DFT results

* Zr4ZnInC2 (space group P-6m2), Au substituting for Zn, 1 in 4: r²SCAN+SOC density of states within about 0.4 eV of the Fermi level 0.519 states/eV per atom
* Hf3TiN (space group Pm-3m): AM05 density of states within about 0.4 eV of the Fermi level 0.896 states/eV per atom